Simulation summary

triclinic HfSnSe3S (space group P1)
functional: DFT (LDA)
remark: doubtful: it includes the strain energy of another functional's geometry
ΔHf: -0.79 eV/atom